1. monoclinic zirconium(IV) oxide, Cl_O–Sr_Zr center, charge -2, spin 1/2, on the O site with 3 Zr at a mean 2.09 Å, about C1 symmetry, nucleus: Zr with 7 O at 2.06 to 2.30 Å, 3.09 Å from the atom with the most spin: hybrid DFT (HSE06) (remark: hardly checked against measurements for such a metal; the orbital term is left out, and may be large; the isotropic part lacks core polarization) axial ⁹¹Zr hyperfine coupling b (A∥ = a + 2b) -7.39 MHz
2. ordered Hf0.5Zr0.5O2 (space group Pc), N_O–Sr_Hf center, polar orthorhombic phase, Hf and Zr in alternate (001) planes, charge +2, spin 1/2, on the O site with 2 Hf and 1 Zr at a mean 2.11 Å, about C1 symmetry, nucleus: Zr with 6 O at 1.99 to 2.48 Å and 1 N at 2.23 Å, 2.23 Å from the atom with the most spin: DD-PBE0 on HSE06 geometries (remark: the isotropic part lacks core polarization) axial ⁹¹Zr hyperfine coupling b (A∥ = a + 2b) -6.05 MHz